Computed values

ordered Hf0.5Zr0.5TaW2C4 (P-1, #2) / PET-OMAD-S (machine-learned potential) / isotropic shear modulus μ (Hill approximation) 178.1 GPa / isotropic Young's modulus in the Voigt–Reuss–Hill (VRH) scheme 447.5 GPa / frequency of the highest optical mode at Γ in the computed cell 740.7 cm-1 / energy of mixing ΔE_mix (reference states: HfTaW2C4 and ZrTaW2C4, both in space group C2/m) 0.011 meV/atom / Poisson's ratio from the Hill-averaged bulk and shear moduli 0.257 / longitudinal acoustic velocity (polycrystalline average) 6.247 km s⁻¹
Mg2SnGeN4 (Pc) / PET-OMAD-S (machine-learned potential) / isotropic shear modulus μ (Hill approximation) 70.50 GPa / isotropic Young's modulus in the Voigt–Reuss–Hill (VRH) scheme 180.7 GPa / frequency of the highest optical mode at Γ in the computed cell 707.0 cm-1 / energy of mixing ΔE_mix (reference states: MgGeN2 and MgSnN2, both in space group Pna21) 3.963 meV/atom / Poisson's ratio from the Hill-averaged bulk and shear moduli 0.281 / longitudinal acoustic velocity (polycrystalline average) 6.959 km s⁻¹
Zr2Ti2MoC4 (zirconium titanium molybdenum carbide) (Cm, #8) / MACE-MPA-0 (machine-learned potential) / isotropic shear modulus μ (Hill approximation) 129.6 GPa / isotropic Young's modulus in the Voigt–Reuss–Hill (VRH) scheme 319.9 GPa / frequency of the highest optical mode at Γ in the computed cell 701.7 cm-1 / energy of mixing ΔE_mix (reference states: Ti4MoC4 and Zr4MoC4, both in space group I4/m) 53.96 meV/atom / Poisson's ratio from the Hill-averaged bulk and shear moduli 0.234 / longitudinal acoustic velocity (polycrystalline average) 7.762 km s⁻¹
BaInAgSSe2 (Cmcm) / DFT (PBEsol) / isotropic shear modulus μ (Hill approximation) 13.52 GPa / isotropic Young's modulus in the Voigt–Reuss–Hill (VRH) scheme 37.22 GPa / frequency of the highest optical mode at Γ in the computed cell 256.6 cm-1 / Poisson's ratio from the Hill-averaged bulk and shear moduli 0.377 / longitudinal acoustic velocity (polycrystalline average) 3.299 km s⁻¹ / shear sound speed (polycrystalline) 1.468 km s⁻¹
Sc-Zr-Co-Zn compound ScZrCoZn (F-43m, #216) / MACE-MPA-0 (machine-learned potential) / isotropic shear modulus μ (Hill approximation) 34.72 GPa / isotropic Young's modulus in the Voigt–Reuss–Hill (VRH) scheme 93.93 GPa / second-order elastic constant C11 151.8 GPa / second-order elastic constant C12 83.70 GPa / second-order elastic constant C44 35.18 GPa / Poisson's ratio from the Hill-averaged bulk and shear moduli 0.353
SrScAgSSe2 (Cmcm, #63) / PET-OMat-S (machine-learned potential) / isotropic shear modulus μ (Hill approximation) 26.63 GPa / isotropic Young's modulus in the Voigt–Reuss–Hill (VRH) scheme 68.10 GPa / Poisson's ratio from the Hill-averaged bulk and shear moduli 0.279 / longitudinal acoustic velocity (polycrystalline average) 4.122 km s⁻¹ / shear sound speed (polycrystalline) 2.284 km s⁻¹ / θ_D from the mean sound velocity 265.1 K
LaScNiS3 (P21/m) / PET-OMat-S (machine-learned potential) / isotropic shear modulus μ (Hill approximation) 41.43 GPa / isotropic Young's modulus in the Voigt–Reuss–Hill (VRH) scheme 106.0 GPa / Poisson's ratio from the Hill-averaged bulk and shear moduli 0.280 / longitudinal acoustic velocity (polycrystalline average) 5.348 km s⁻¹ / shear sound speed (polycrystalline) 2.957 km s⁻¹ / θ_D from the mean sound velocity 362.7 K
Cr2CoB2 (chromium cobalt boride) (P4/mbm, #127) / SevenNet-l3i5 (machine-learned potential) / isotropic shear modulus μ (Hill approximation) 127.0 GPa / isotropic Young's modulus in the Voigt–Reuss–Hill (VRH) scheme 332.6 GPa / second-order elastic constant C11 417.3 GPa / second-order elastic constant C12 211.1 GPa / second-order elastic constant C13 248.7 GPa / second-order elastic constant C33 369.7 GPa
YAgCu (I4mm) / PET-OMAD-S (machine-learned potential) / isotropic shear modulus μ (Hill approximation) 31.40 GPa / isotropic Young's modulus in the Voigt–Reuss–Hill (VRH) scheme 84.04 GPa / second-order elastic constant C11 105.4 GPa / second-order elastic constant C12 70.76 GPa / second-order elastic constant C13 75.35 GPa / second-order elastic constant C33 131.6 GPa
ordered GeTe0.5Se0.5 (P4/mmm, #123) / DFT-LDA / isotropic shear modulus μ (Hill approximation) 49.99 GPa / isotropic Young's modulus in the Voigt–Reuss–Hill (VRH) scheme 119.2 GPa / Poisson's ratio from the Hill-averaged bulk and shear moduli 0.192
W-Ta-Mo-Ru compound WTaMoRu5 (Cm, #8) / PET-OMat-S (machine-learned potential) / isotropic shear modulus μ (Hill approximation) 96.47 GPa / isotropic Young's modulus in the Voigt–Reuss–Hill (VRH) scheme 257.8 GPa / frequency of the highest optical mode at Γ in the computed cell 248.8 cm-1 / energy of mixing ΔE_mix (reference states: WMo2Ru5 and WTa2Ru5, both in space group Fmm2) 5.025 meV/atom / Poisson's ratio from the Hill-averaged bulk and shear moduli 0.336 / longitudinal acoustic velocity (polycrystalline average) 5.392 km s⁻¹
YTaN2O (Ima2, #46) / r2SCAN meta-GGA / isotropic shear modulus μ (Hill approximation) 103.4 GPa / isotropic Young's modulus in the Voigt–Reuss–Hill (VRH) scheme 267.9 GPa / Poisson's ratio from the Hill-averaged bulk and shear moduli 0.296 / longitudinal acoustic velocity (polycrystalline average) 6.518 km s⁻¹ / shear sound speed (polycrystalline) 3.510 km s⁻¹ / θ_D from the mean sound velocity 503.7 K
Zr-Rh-Au compound ZrRhAu (I4mm, #107) / PET-OMAD-S (machine-learned potential) / isotropic shear modulus μ (Hill approximation) 35.24 GPa / isotropic Young's modulus in the Voigt–Reuss–Hill (VRH) scheme 98.61 GPa / second-order elastic constant C11 188.7 GPa / second-order elastic constant C12 181.6 GPa / second-order elastic constant C13 125.9 GPa / second-order elastic constant C33 224.1 GPa
Ca2ZrO4 (calcium zirconium oxide) (Pbam, #55) / DFT (PBEsol) / isotropic shear modulus μ (Hill approximation) 71.62 GPa / isotropic Young's modulus in the Voigt–Reuss–Hill (VRH) scheme 181.9 GPa / Poisson's ratio from the Hill-averaged bulk and shear moduli 0.270 / longitudinal acoustic velocity (polycrystalline average) 7.272 km s⁻¹ / shear sound speed (polycrystalline) 4.084 km s⁻¹
Cd4ZnS5 (I-4) / Stillinger-Weber (force field) / isotropic shear modulus μ (Hill approximation) 37.93 GPa / isotropic Young's modulus in the Voigt–Reuss–Hill (VRH) scheme 94.78 GPa / second-order elastic constant C11 110.2 GPa / second-order elastic constant C12 38.52 GPa / second-order elastic constant C13 41.26 GPa / second-order elastic constant C33 105.0 GPa
Co-Ni-Cu compound Co3Ni3Cu4 (P3m1, #156) / MACE-MPA-0 (machine-learned potential) / isotropic shear modulus μ (Hill approximation) 70.35 GPa / isotropic Young's modulus in the Voigt–Reuss–Hill (VRH) scheme 185.1 GPa / second-order elastic constant C11 282.7 GPa / second-order elastic constant C12 139.4 GPa / second-order elastic constant C13 88.22 GPa / second-order elastic constant C33 307.1 GPa
Ta4AuC3 (tantalum gold carbide) (P6_3/mmc, #194) / PET-OMAD-S (machine-learned potential) / isotropic shear modulus μ (Hill approximation) 116.2 GPa / isotropic Young's modulus in the Voigt–Reuss–Hill (VRH) scheme 301.4 GPa / second-order elastic constant C11 408.3 GPa / second-order elastic constant C12 153.7 GPa / second-order elastic constant C13 178.4 GPa / second-order elastic constant C33 391.1 GPa
Ta3C2N (Ama2, #40) / PET-MAD-S 1.6 (machine-learned potential) / isotropic shear modulus μ (Hill approximation) 147.6 GPa / isotropic Young's modulus in the Voigt–Reuss–Hill (VRH) scheme 378.0 GPa / frequency of the highest optical mode at Γ in the computed cell 763.6 cm-1 / energy of mixing ΔE_mix (reference states: TaN and TaC, both in space group P-62m) -27.21 meV/atom / Poisson's ratio from the Hill-averaged bulk and shear moduli 0.280 / longitudinal acoustic velocity (polycrystalline average) 5.995 km s⁻¹
Mn5FeC2 (manganese iron carbide) (Pmn2_1, #31) / MACE-MPA-0 (machine-learned potential) / isotropic shear modulus μ (Hill approximation) 110.8 GPa / isotropic Young's modulus in the Voigt–Reuss–Hill (VRH) scheme 285.4 GPa / frequency of the highest optical mode at Γ in the computed cell 587.2 cm-1 / energy of mixing ΔE_mix (reference states: Mn3C and Fe3C, both in space group Pnma) 12.23 meV/atom / Poisson's ratio from the Hill-averaged bulk and shear moduli 0.288 / longitudinal acoustic velocity (polycrystalline average) 6.783 km s⁻¹
Ta-Nb-W-Mo compound TaNb2W2Mo (Cmmm, #65) / PET-OMat-S (machine-learned potential) / isotropic shear modulus μ (Hill approximation) 62.66 GPa / isotropic Young's modulus in the Voigt–Reuss–Hill (VRH) scheme 172.1 GPa / Poisson's ratio from the Hill-averaged bulk and shear moduli 0.373 / longitudinal acoustic velocity (polycrystalline average) 4.788 km s⁻¹ / shear sound speed (polycrystalline) 2.155 km s⁻¹ / θ_D from the mean sound velocity 281.2 K
BaCaZnIn (F-43m) / PET-OMat-S (machine-learned potential) / isotropic shear modulus μ (Hill approximation) 13.50 GPa / isotropic Young's modulus in the Voigt–Reuss–Hill (VRH) scheme 34.71 GPa / second-order elastic constant C11 39.81 GPa / second-order elastic constant C12 20.58 GPa / second-order elastic constant C44 16.95 GPa / Poisson's ratio from the Hill-averaged bulk and shear moduli 0.286
ScZrP2 (scandium zirconium phosphide) (P4/mmm, #123) / PET-OMAD-S (machine-learned potential) / isotropic shear modulus μ (Hill approximation) 67.71 GPa / isotropic Young's modulus in the Voigt–Reuss–Hill (VRH) scheme 171.3 GPa / second-order elastic constant C11 203.4 GPa / second-order elastic constant C12 127.1 GPa / second-order elastic constant C13 31.53 GPa / second-order elastic constant C33 307.9 GPa
La-Y-Pd-Pt compound La2Y3PdPt (P-1, #2) / PET-OMat-S (machine-learned potential) / isotropic shear modulus μ (Hill approximation) 22.07 GPa / isotropic Young's modulus in the Voigt–Reuss–Hill (VRH) scheme 56.79 GPa / frequency of the highest optical mode at Γ in the computed cell 157.8 cm-1 / energy of mixing ΔE_mix (reference states: La2Y3Pt2 and La2Y3Pd2, both in space group C2/m) -0.829 meV/atom / Poisson's ratio from the Hill-averaged bulk and shear moduli 0.287 / longitudinal acoustic velocity (polycrystalline average) 3.237 km s⁻¹
NbV6Mo2 (C2/m) / PET-MAD-S 1.6 (machine-learned potential) / isotropic shear modulus μ (Hill approximation) 48.65 GPa / isotropic Young's modulus in the Voigt–Reuss–Hill (VRH) scheme 132.4 GPa / Poisson's ratio from the Hill-averaged bulk and shear moduli 0.361 / longitudinal acoustic velocity (polycrystalline average) 5.467 km s⁻¹ / shear sound speed (polycrystalline) 2.549 km s⁻¹ / θ_D from the mean sound velocity 350.0 K